Compound, Space group, System, experiment, Functional, Remark, Result
Au3 Ba4, -, "(10-11)-oriented film, slab thickness of about 9 Å", -, r²SCAN, -, work function φ 2.46 eV
Ag3 Br2 Cl2, P-1, -, -, mBEEF, -, DOS within ~0.2 eV of E_F 0.293 states/eV per atom
Ag3 Hf1 S4, P-43m, "neutral point defect Ag(Hf), 32-atom supercell, referenced to the pure elements", -, HSE06, doubtful: it includes the strain energy of another functional's geometry, ΔE_f 7.88 eV
Pd4 Rh1(10-11), R-3m, 4.7 Å slab, -, PBEsol, "doubtful: the average over energy may be far from the value at the Fermi level itself, and can even change the other way", DOS within ~0.2 eV of E_F 1.965 states/eV per atom
Rh4SiP, R-3m, "Cl substituting for P, 1 in 4", -, OFR2, -, DOS within ~0.4 eV of E_F 0.514 states/eV per atom
Nb4 Sb1 Se8(001), F-43m, 10.6 Å slab, -, PET-MAD-S 1.6 (machine-learned potential), -, specific surface energy 0.23 J m-2
Al9 In1 Sb10, P1, "point defect Ti(Al) (site 9 of 9), 1-in-18 replacement", -, r²SCAN, -, cell spin magnetic moment 1 μ_B; largest atomic spin magnetic moment 0.956 μ_B
Al3 In1 N4, Amm2, "neutral point defect Vac(N) (next to 3 Al and 1 In), 32 atoms per supercell", -, r²SCAN+D3(BJ)-ATM, -, cell spin magnetic moment 1 μ_B; largest atomic spin magnetic moment 0.052 μ_B
Fe5 Ga1(100), C2/m, 13.8 Å slab, -, r²SCAN, -, average nearest-neighbor distance ⟨d_NN⟩ 2.424 Å; height difference between the highest and lowest nuclei in the film 12.68 Å; minimum distance between any two atoms 2.296 Å
Ge1 O6 Ti2(001), P42/mnm, 17.6 Å slab, -, LDA+U, -, CBM depth below vacuum 4.32 eV
Cu1 Ru1, -, "(11-20)-oriented film, around 8 angstroms thick, outermost ruthenium swapped out for cobalt", -, BEEF-vdW, -, work function φ 4.62 eV
Ca6 S5 Se1, C2/m, -, -, HSE06, -, calculated bandgap energy 3.33 eV
Lu1 O2(010), C2/m, 3.6 Å slab, -, optB88-vdW, -, calculated min. direct gap 2.572 eV
C1 La3 Sb1, Pm-3m, "point defect Y(La), 1-in-24 replacement", -, PET-OMat-S (machine-learned potential), -, substitution energy -0.01 eV
RbKAuP, P21/m, "Pb substituting for Au, 1 in 8", -, HSE06, doubtful, calculated largest E_g near the Fermi energy 0.570 eV
Ag1 Cd2 Ga1 Se4(010), Cm, 10.4 Å slab, -, TM, -, CBM depth below vacuum 4.32 eV
NiCu3Al6, P3m1, "(11-20) surface, 6.1 Å film", -, PBEsol, -, work function φ 4.63 eV
MoNiB2, P21/m, "(010) surface, 6.0 Å film", -, HSE06, -, calculated bandgap energy 0.00 eV
In2S3 (indium(III) sulfide), R-3c, "point defect Cu(In), 1-in-12 replacement", -, r²SCAN+rVV10, -, cell spin magnetic moment 2 μ_B; largest atomic spin magnetic moment 0.578 μ_B
Bi1 Cl6 In1 K2, R3, "point defect Ba(K) (site 2 of 2), 1-in-8 replacement", -, BLYP, doubtful: it includes the strain energy of another functional's geometry, substitution energy -0.67 eV
Cu4 Zn3, R-3, -, -, HSE06, -, DOS within ~0.4 eV of E_F 0.215 states/eV per atom
Ir1 V3(110), Fm-3m, 6.3 Å slab, -, MACE-MPA-0 (machine-learned potential), -, specific surface energy 2.58 J m-2
As9 Cs2 Mg12 Rb1, Cmmm, -, -, r²SCAN, -, direction-averaged hole mass m_h (harmonic mean) 0.909 m_0; mixing energy relative to CsMg4As3 and RbMg4As3 in the P4/mmm structure 0.872 meV per atom
4H-NbSe2, P-6m2, -, "a = 3.449, c = 25.19 Å (layered hexagonal)", r²SCAN+D3(BJ), -, cell length a 3.461 Å; c lattice constant 25.26 Å
Ag5 Pd4, I4/mmm, "point defect Cd(Ag) (next to 6 Ag and 6 Pd), 1-in-15 replacement", -, PBEsol, doubtful, substitution energy -0.81 eV
Cd2HgTe3, Pmn21, "(100) surface, 9.2 Å film", -, sX-LDA, -, ionization potential (IP) 5.73 eV
BaSr3Pd, I4mm, -, -, PBEsol, -, bulk modulus K 16 GPa
Ge4 Ta2 Ti1 Zr3, Amm2, -, -, r²SCAN, -, DOS within ~0.4 eV of E_F 0.458 states/eV per atom; Voigt–Reuss–Hill shear modulus 98.07 GPa; polycrystalline Young's modulus (Hill) 243.4 GPa; mixing energy relative to Ti2TaGe2 and Zr2TaGe2 in the P4/mbm structure 16.37 meV per atom; ν (Hill average) 0.241; polycrystalline longitudinal sound velocity 5.629 km/s
Al4 Ru1 Sc5(110), P4/mmm, 9.3 Å slab, -, r²SCAN, -, DOS within ~0.2 eV of E_F 0.583 states/eV per atom
PtPdSi2, Pmc21, -, -, LDA, -, DOS within ~0.4 eV of E_F 0.263 states/eV per atom
Be2Si2AsP3, Pm, -, -, r²SCAN, doubtful: the gap is so narrow that the bands may be inverted, direction-averaged hole mass m_h (harmonic mean) 0.418 m_0
Al2 As4 Ga3 Sb1(010), Cm, 8.2 Å slab, -, LDA, -, ionization potential (IP) 5.10 eV